{"compound": "D022 NbNi3", "method": "DFT-LDA", "N(E) within ~0.2 eV of E_F [states/eV per atom]": 0.419, "Fermi velocity averaged over the Fermi surface [10⁵ m/s]": 4.033}
{"compound": "TiV2WN4", "space_group": "P3m1", "method": "GGA-PBEsol", "bulk modulus K [GPa]": 345}